Compound, Case, Functional, Remark, "log₁₀ of uptake rate on TiN(100) over Si3N4 (lower limit, 150 °C)", "log₁₀ of uptake rate on TiN(100) over Si3N4 (lower limit, 250 °C)", "log₁₀ of uptake rate on TiN(100) over Si3N4 (lower limit, 350 °C)", log10(r_TiN(100)/r_Si3N4) upper bound (150 °C), log10(r_TiN(100)/r_Si3N4) upper bound (250 °C), log10(r_TiN(100)/r_Si3N4) upper bound (350 °C)
bare TiN(100) versus amorphous Si3N4 with 4.3 NH2 and 4.3 NH per nm², "initial uptake of bis(ethylcyclopentadienyl)ruthenium after the inhibitor thiophene (100 Pa; a full layer wherever it stays), precursor at 10 Pa", transition-state theory on rev-vdW-DF2//r²SCAN+rVV10 (no better than guessing on published processes), "this method missed its lab check on sticking probabilities; first steps on ideal surfaces, not a film's selectivity; one patch of a glass that a learned potential made; the limits are for a further step that takes 1 s or no time; the slab has a lower form; this approach missed its lab check on selectivity", 14.8, 12.1, 10.2, 18.7, 15.2, 12.9